{"formula": "reaction Al(N(CH₃)₂)2(EtCp)* → Al(N(CH₃)₂)2* + (EtCp)* on Al-terminated Ni₂Al₃(101̄1)", "xc": "optB88-vdW//rev-vdW-DF2", "remark": "the same calculation in rev-vdW-DF2 missed its lab check; an adsorbate's ring lies on the surface, and has nearly left its metal", "energy barrier for the surface reaction from the adsorbed initial state [eV]": 0.58}